Calculated properties

formula & case & theory & remark & result \\
\hline
decomposition of surface-bound CH$_3$CH(CH$_3$)OH to surface-bound CH$_3$CH(CH$_2$)OH and H on Ru(0001) with 4.9 coadsorbed C$_2$H$_5$ per nm² & surface cell area 1.02 nm² & harmonic transition-state theory on rev-vdW-DF2 & this method missed its lab check on clean surfaces' barriers; the layer has a lower arrangement that the search missed; the search may have missed a lower arrangement of the layer; may be too fast, as any rise to the separated fragments isn't counted & log10 of the forward rate constant in s⁻¹ (200 °C) 4.2; log10 of the forward rate constant in s⁻¹ (300 °C) 5.6; log10 of the forward rate constant in s⁻¹ (400 °C) 6.6 \\
the reaction SiH2Cl2* → SiHCl2* + H* on Si-terminated NbSi2(10-12) precovered with 5.2 I per nm² & 1.53 nm² cell & harmonic transition-state theory on RPBE//rev-vdW-DF2 & the surface itself rearranges; the layer rearranges into a higher form than its reference, and a lower one may exist; the barrier may be far too high, as the top wasn't joined to the reactant; no saddle, as the path falls straight to the products; the reactant is unbound in this method, so this means little & log10 of the forward rate constant in s⁻¹ (200 °C) 4.1; log10 of the forward rate constant in s⁻¹ (300 °C) 5.3; log10 of the forward rate constant in s⁻¹ (400 °C) 6.2 \\
splitting of CH$_2$CC* into CH$_2$* and C2* on the NiAl(100) surface with aluminum as the outermost layer & - & harmonic transition-state theory on r2SCAN+rVV10//rev-vdW-DF2 & the same calculation in rev-vdW-DF2 missed its lab check on barriers & log10 of the forward rate constant in s⁻¹ (200 °C) -5.0; log10 of the forward rate constant in s⁻¹ (300 °C) -1.8; log10 of the forward rate constant in s⁻¹ (400 °C) 0.5; log10 of the backward rate constant in s⁻¹ (300 °C, per site at unit coverages) -0.9 \\
CH$_2$CHCC* + O* -> CHCHCC* + OH* on Rh (100) & - & harmonic transition-state theory on RPBE//rev-vdW-DF2 & - & log10 of the forward rate constant in s⁻¹ (200 °C, per site at unit coverages) 0.7; log10 of the forward rate constant in s⁻¹ (300 °C, per site at unit coverages) 2.8; log10 of the forward rate constant in s⁻¹ (400 °C, per site at unit coverages) 4.3; log10 of the backward rate constant in s⁻¹ (300 °C, per site at unit coverages) 1.9 \\
decomposition of *SiI$_2$CH$_3$ to *CH$_3$ and *SiI$_2$ over ScSi(010) terminated by both Sc and Si (lattice constants c < a < b) & - & harmonic transition-state theory on RPBE//rev-vdW-DF2 & only an estimate, as no saddle converged; a reactant or product has no intact minimum; further bonds break past the saddle & log10 of the forward rate constant in s⁻¹ (200 °C) 7.1; log10 of the forward rate constant in s⁻¹ (300 °C) 8.1; log10 of the forward rate constant in s⁻¹ (400 °C) 8.8 \\
the reaction Al(N(CH3)2)(EtCp)* → Al(N(CH3)2)* + (EtCp)* on Al-terminated Ni2Al3(10-11) & - & harmonic transition-state theory on RPBE//rev-vdW-DF2 & - & log10 of the forward rate constant in s⁻¹ (200 °C) 6.5; log10 of the forward rate constant in s⁻¹ (300 °C) 7.6; log10 of the forward rate constant in s⁻¹ (400 °C) 8.4; log10 of the backward rate constant in s⁻¹ (300 °C, per site at unit coverages) 5.5 \\
surface reaction Si$_3$H$_8$(ad) → SiH$_3$SiH$_2$SiH$_2$(ad) + H(ad) on the Si termination of C54-TiSi$_2$(111) in the presence of 15.4 preadsorbed F atoms per nm² & surface cell area 1.36 nm² & harmonic transition-state theory on r2SCAN+rVV10//rev-vdW-DF2 & the same calculation in rev-vdW-DF2 missed its lab check on clean surfaces' barriers; the surface itself rearranges; the layer rearranges into a lower form than its reference; an adsorbed state may be short-lived; it may split as it lands; the layer has a lower arrangement that the search missed; counts from the reactant's rearranged layer; may include a further rebuilding of the surface & log10 of the forward rate constant in s⁻¹ (200 °C) -3.7; log10 of the forward rate constant in s⁻¹ (300 °C) -1.0; log10 of the forward rate constant in s⁻¹ (400 °C) 0.8 \\
the reaction AlCpI2* → AlI2* + (Cp)* on Al/Cu-terminated θ-CuAl2(101) & - & harmonic transition-state theory on r2SCAN+rVV10//rev-vdW-DF2 & the same calculation in rev-vdW-DF2 missed its lab check on barriers & log10 of the forward rate constant in s⁻¹ (200 °C) 6.1; log10 of the forward rate constant in s⁻¹ (300 °C) 7.2; log10 of the forward rate constant in s⁻¹ (400 °C) 7.9; log10 of the backward rate constant in s⁻¹ (300 °C, per site at unit coverages) 9.0; log10 of the reaction probability per collision from the gas (300 °C) 0.0 \\
transfer of one C$_2$H$_5$ group from adsorbed Al(Me-amd)(C$_2$H$_5$)$_2$ to the Al/Ru-terminated RuAl(110) surface to leave adsorbed Al(Me-amd)(C$_2$H$_5$) & Me-amd: N,N'-dimethylacetamidinate & harmonic transition-state theory on RPBE//rev-vdW-DF2 & the reactant is unbound in this method, so this means little & log10 of the forward rate constant in s⁻¹ (200 °C) 8.4; log10 of the forward rate constant in s⁻¹ (300 °C) 9.2; log10 of the forward rate constant in s⁻¹ (400 °C) 9.7 \\
the reaction SiH2C(CH3)(NCH3)2* → SiHC(CH3)(NCH3)2* + H* on Ni/Si-terminated NiSi(010) (axes b < a < c) & - & harmonic transition-state theory on rev-vdW-DF2 & this method missed its lab check on barriers & log10 of the forward rate constant in s⁻¹ (200 °C) 9.1; log10 of the forward rate constant in s⁻¹ (300 °C) 9.9; log10 of the forward rate constant in s⁻¹ (400 °C) 10.5; log10 of the backward rate constant in s⁻¹ (300 °C, per site at unit coverages) 9.1 \\
reaction SiH$_3$CH$_3$* → SiH$_2$CH$_3$* + H* on Ru/Si-terminated CsCl-type RuSi(110) precovered with 7.2 Cl per nm² & surface cell area 0.97 nm² & harmonic transition-state theory on rev-vdW-DF2 & this method missed its lab check on clean surfaces' barriers; the layer rearranges into a higher form than its reference, and a lower one may exist; the surface itself rearranges & log10 of the forward rate constant in s⁻¹ (200 °C) 7.7; log10 of the forward rate constant in s⁻¹ (300 °C) 8.6; log10 of the forward rate constant in s⁻¹ (400 °C) 9.3 \\
reaction (MeCp)* → cyclo[C(CH2)CHCHCHCH]* + H* on Si-terminated HfSi(210) (axes b < c < a) & - & harmonic transition-state theory on rev-vdW-DF2 & this method missed its lab check on barriers & log10 of the forward rate constant in s⁻¹ (200 °C) 2.9; log10 of the forward rate constant in s⁻¹ (300 °C) 4.5; log10 of the forward rate constant in s⁻¹ (400 °C) 5.7; log10 of the backward rate constant in s⁻¹ (300 °C, per site at unit coverages) 6.8 \\
CHCHCHC(a) → CCHCHC(a) + H(a) on the Ir(100) facet & - & harmonic transition-state theory on r2SCAN+rVV10//rev-vdW-DF2 & the same calculation in rev-vdW-DF2 missed its lab check on barriers & log10 of the forward rate constant in s⁻¹ (200 °C) 9.0; log10 of the forward rate constant in s⁻¹ (300 °C) 9.8; log10 of the forward rate constant in s⁻¹ (400 °C) 10.4; log10 of the backward rate constant in s⁻¹ (300 °C, per site at unit coverages) 5.6 \\
reaction Hf(CH3)(NH3)Cp2* → Hf(CH3)(NH2)Cp2* + H* on Hf/N-terminated HfN(100) & - & harmonic transition-state theory on RPBE//rev-vdW-DF2 & - & log10 of the forward rate constant in s⁻¹ (200 °C) 13.0; log10 of the forward rate constant in s⁻¹ (300 °C) 13.1; log10 of the forward rate constant in s⁻¹ (400 °C) 13.1; log10 of the backward rate constant in s⁻¹ (300 °C, per site at unit coverages) 0.4 \\
CCCCC* → CCC* + C2* on the Al/Cu-terminated η2-CuAl(001) surface, indexed with b < c < a & - & harmonic transition-state theory on rev-vdW-DF2 & this method missed its lab check on barriers; the barrier may be far too high, as the path may not begin at the reactant's lowest pose & log10 of the forward rate constant in s⁻¹ (200 °C) -5.1; log10 of the forward rate constant in s⁻¹ (300 °C) -2.0; log10 of the forward rate constant in s⁻¹ (400 °C) 0.2; log10 of the backward rate constant in s⁻¹ (300 °C, per site at unit coverages) 8.2 \\
decomposition of Si$_3$H$_8$* to SiH$_3$SiHSiH$_3$* + H* over silicon-terminated tetragonal WSi$_2$(112) with preadsorbed oxygen (12.9 atoms/nm²) & surface cell area 1.24 nm² & harmonic transition-state theory on optB88-vdW//rev-vdW-DF2 & the same calculation in rev-vdW-DF2 missed its lab check on clean surfaces' barriers; the surface itself rearranges; it may split as it lands; may include a further rebuilding of the surface & log10 of the forward rate constant in s⁻¹ (200 °C) -1.5; log10 of the forward rate constant in s⁻¹ (300 °C) 0.8; log10 of the forward rate constant in s⁻¹ (400 °C) 2.5 \\